Relaxed structures from a DFT study of interstitial Co in MgZnSe2 (P-4m2)

They can include metastable forms and reference structures, such as a clean host or a free molecule. Learned potentials proposed many of the starting structures, and made any amorphous part.

A periodic cell (CoMg12Se24Zn12, charge +1, net moment 2 μB), relaxed in DD-RSH-CAM with forces of up to 0.12 eV/Å left:
49
Lattice="-4.0806 -8.1612 -5.8158 4.0806 -8.1612 5.8158 -8.1612 4.0806 5.8158" pbc="T T T"
Co -3.886 -8.166 -2.895
Zn -6.177 -6.059 -2.941
Se -2.024 -12.268 -1.515
Se -6.082 -8.165 -1.541
Se -1.953 -8.165 -1.468
Se -6.113 -4.076 -1.515
Se -2.026 -4.057 -1.503
Mg -8.144 -8.172 -0.006
Mg -8.156 -4.076 -0.022
Mg -4.078 -4.085 -0.017
Mg -4.057 -8.166 0.083
Se 0.008 -14.26 1.464
Se -4.065 -10.229 1.501
Se 0.011 -10.229 1.504
Se -8.114 -6.122 1.474
Se -4.061 -6.102 1.501
Se 0.018 -6.101 1.496
Se 0.015 -2.069 1.456
Se -8.13 -2.039 1.481
Se -4.084 -2.036 1.465
Zn -6.108 -10.209 2.89
Zn -2.031 -10.201 2.901
Zn -10.109 -6.211 2.877
Zn -6.091 -6.123 2.906
Zn -2.023 -6.126 2.895
Zn -2.089 -2.108 2.869
Zn -10.117 -1.951 2.888
Zn -6.099 -2.042 2.894
Se -6.103 -12.246 4.285
Se -6.091 -8.169 4.283
Se -2.031 -8.162 4.281
Se 2.029 -8.159 4.268
Se -6.098 -4.079 4.291
Se -2.024 -4.091 4.293
Se -6.071 0.004 4.277
Mg -8.113 -0.046 5.747
Mg -4.057 -8.154 5.792
Mg 0.002 -8.16 5.78
Mg -8.126 -8.122 5.755
Mg -4.06 -4.09 5.798
Mg 0.007 -4.081 5.793
Mg -8.047 -4.087 5.882
Se -4.071 -6.124 7.302
Se -0.008 -6.126 7.282
Se -4.054 -2.045 7.293
Zn -6.099 -6.119 8.697
Zn -2.036 -6.116 8.694
Zn -6.091 -2.046 8.686
Mg -4.087 -4.081 11.53

A periodic cell (CoMg12Se24Zn12, net moment 1 μB), relaxed in DD-RSH-CAM with forces of up to 0.15 eV/Å left:
49
Lattice="-4.0806 -8.1612 -5.8158 4.0806 -8.1612 5.8158 -8.1612 4.0806 5.8158" pbc="T T T"
Co -3.488 -7.935 -3.136
Zn -6.302 -6.058 -2.928
Se -2.056 -12.268 -1.565
Se -6.048 -8.155 -1.554
Se -1.989 -4.158 -1.548
Se -6.176 -4.087 -1.472
Se -2.006 -8.37 -1.227
Mg -4.06 -4.122 -0.071
Mg -8.09 -8.147 -0.007
Mg -4.107 -8.215 0.124
Mg -8.22 -4.037 0.065
Se -0.317 -14.223 1.367
Se -3.997 -2.075 1.448
Se -7.901 -1.94 1.423
Se -4.116 -10.28 1.55
Se 0.005 -10.255 1.523
Se -8.109 -6.118 1.507
Se -4.076 -6.106 1.504
Se 0.026 -6.086 1.475
Se 0.018 -2.005 1.485
Zn -9.959 -2.058 2.748
Zn 2.032 -10.271 2.905
Zn -6.143 -10.229 2.932
Zn -2.049 -10.24 2.902
Zn -10.123 -6.14 2.907
Zn -6.09 -6.11 2.922
Zn -2.014 -6.11 2.863
Zn -2.025 -2.079 2.888
Zn -5.973 -2.012 2.91
Se -2.009 -8.154 4.228
Se 2.005 -8.202 4.236
Se -6.138 -12.261 4.317
Se -6.105 -8.166 4.303
Se -6.088 -4.061 4.304
Se -2.024 -4.091 4.293
Se -6.054 0.017 4.32
Mg -8.182 -8.119 5.736
Mg -4.02 -8.097 5.747
Mg -0.004 -8.183 5.779
Mg -4.052 -4.072 5.809
Mg 0.017 -4.101 5.794
Mg -8.12 0.011 5.772
Mg -8.048 -4.105 5.899
Se -0.127 -6.15 7.279
Se -4.117 -6.109 7.303
Se -4.066 -2.03 7.304
Zn -2.105 -6.123 8.715
Zn -6.112 -2.061 8.697
Mg -4.135 -4.046 11.542
